BaSi2 (P4_332), -1.2% (001) biaxial strain; hybrid DFT (HSE06); calculated E_g 0.33 eV; vs experimental value: unstrained BaSi2 (phase not stated): band gap 1.3 eV (approximate value)
Si2CGe (Pmc2_1), -1.5% (100) biaxial strain; hybrid DFT (HSE06); calculated E_g 0.00 eV
La3FeGaS7 (P6_3), spin-polarized, FM; hybrid DFT (HSE06) (remark: doubtful: the run may have ended in a false, metastable or unconverged electronic or spin state); calculated E_g 2.95 eV
Y3Pd2Mg7 (R-3m); DFT (PBEsol); calculated E_g 0.00 eV
MnBO3 (R-3c), at the lattice parameters of YbBO3; HSEsol; calculated E_g 0.00 eV
TaW3S4Se4 (Imm2), -0.8% (010) biaxial strain; HSE06+D3(BJ); calculated E_g 0.00 eV
C5H3Cl2HgI2N (C2/c); rev-vdW-DF2; calculated E_g 2.16 eV
Ag3Cd2AsO6 (C2/m); hybrid DFT (HSE06); calculated E_g 1.37 eV
ZrIr6Al (P4/mmm), +2% uniaxial strain along [001], other dimensions held; hybrid DFT (HSE06); calculated E_g 0.00 eV
AuCoCl3 (Cmc2_1); rev-vdW-DF2 (remark: doubtful: the gap is so narrow that the bands may be crossed or inverted); calculated E_g 0.10 eV
BaPrAlO4 (Cmcm); PBEsol+SOC; calculated E_g 0.00 eV
Sn3Pb3Se5Te (P3m1); hybrid DFT (HSE06); calculated E_g 0.16 eV
Sr5Ag (P4/mmm), +2% (100) biaxial strain; DFT (LDA); calculated E_g 0.00 eV
ordered Mg0.25Cd0.75O (Pmmm), +1.5% (001) biaxial strain; HSE12s; calculated E_g 1.58 eV
G-phase MnAl12, +1.5% (001) biaxial strain, out-of-plane dimension fixed; hybrid DFT (HSE06); calculated E_g 0.00 eV
Ca3V2O8 (C2/m), -0.75% uniaxial strain along [010]; hybrid DFT (HSE06); calculated E_g 5.06 eV; vs experimental value: unstrained Ca3V2O8 (R3c): optical gap 3.5 eV (fundamental absorption boundary, optical absorption)
BeAg2SiS4 (C2), C2-ordered; hybrid DFT (HSE06); calculated E_g 2.37 eV
VZnCd2Pb3 (C2/m), at the lattice parameters of VZnCd2Ga3; HSE12; calculated E_g 0.00 eV
C40 VSi2 (P6222), +2% uniaxial strain along [0001], other dimensions held; DFT (PBEsol); calculated E_g 0.00 eV; vs experimental value: unstrained VSi2 (P6222): band gap 0 eV (a metal, no gap)
CaNb2O6 (P4/mmm); hybrid DFT (HSE06); calculated E_g 2.85 eV
Sc2W (I4/mmm); r2SCAN+SOC; calculated E_g 0.00 eV
Al2F3 (C2/m); hybrid DFT (HSE06) (remark: doubtful); calculated E_g 0.24 eV
CsRbBi3 (Fmmm), at the lattice parameters of CsKBi3; DFT (r2SCAN); calculated E_g 0.00 eV
Mg2ZnAs2 (Ibam), under uniaxial strain of -1.5% in the [001] direction; revPBE0; calculated E_g 1.07 eV
Sc4SiSe3 (Cmmm); MVS; calculated E_g 0.00 eV
TiV2CrN4 (R3m), on the lattice of TiNb2CrN4; DFT (PBEsol) (remark: doubtful); calculated E_g 0.00 eV
rocksalt InP (Fm-3m), -1.5% (001) biaxial strain; r2SCAN-L; calculated E_g 0.00 eV; vs experimental value: unstrained InP (zincblende, F-43m): band gap 1.34 eV (300 K, direct)
TiMoTaC3 (P3m1), at 4 GPa; DFT (LDA); calculated E_g 0.00 eV
C2H6Cd (P2_1/c), under an applied pressure of 6 GPa; r2SCAN+D3(BJ); calculated E_g 4.14 eV
In2Pb (Fm-3m); r2SCAN+D3(BJ); calculated E_g 0.00 eV
LiTiPtGa (F-43m), at the lattice parameters of LiZrPtGa; hybrid DFT (HSE06); calculated E_g 1.45 eV
Fe3Ir2PdNi6 (Pmm2), +2.4% (001) biaxial strain, out-of-plane dimension fixed; DFT (r2SCAN); calculated E_g 0.00 eV